compound & system & functional & remark & effective CN in cation plane 1, numbered from the surface inward and averaged over both faces & effective CN in cation plane 2, numbered from the surface inward and averaged over both faces & effective CN in cation plane 3, numbered from the surface inward and averaged over both faces \\
\hline
a free-standing (100) film of 6 cation layers cut from non-polar orthorhombic (Pbcn) HfO2 & indexed on a 4.9 × 5.7 × 5.2 Å cell, with 1 HF taken up on each face per 30 Å² cell & r²SCAN+rVV10 & not checked against measurements & 5.2 & 5.9 & 5.9 \\